Simulation summary

crystal	symmetry	system	method	result
tetragonal BaO<sub>8</sub>PbW<sub>2</sub>	#119	-	DFT (r2SCAN)	min. optical phonon freq. at Γ (imag. as negative) 18.58 cm^-1
tetragonal Ge<sub>2</sub>La<sub>2</sub>NbTi	#115	-	HISS	min. optical phonon freq. at Γ (imag. as negative) 84.07 cm^-1
GeC2O4	C2/c	-	rVV10	min. optical phonon freq. at Γ (imag. as negative) 75.15 cm^-1
rhombohedral NbTe<sub>2</sub>	#160	-	optB88-vdW	min. optical phonon freq. at Γ (imag. as negative) 93.38 cm^-1
tetragonal Cs<sub>2</sub>Se<sub>4</sub>TlV	#121	at 0.5 GPa	DFT (r2SCAN)	min. optical phonon freq. at Γ (imag. as negative) 31.37 cm^-1; relative permittivity ε<sub>r</sub> (electronic contribution, averaged over directions) 5.289; zero-frequency electronic refractive index (directional average) 2.300
monoclinic Cu<sub>2</sub>Pd	#12	-	MEAM (force field)	min. optical phonon freq. at Γ (imag. as negative) 111.9 cm^-1
cubic AgAlScZn	#216	-	DFT (r2SCAN)	min. optical phonon freq. at Γ (imag. as negative) 120.7 cm^-1
TaMo3Ni2	Fmm2	-	DFT (PBEsol)	min. optical phonon freq. at Γ (imag. as negative) 109.1 cm^-1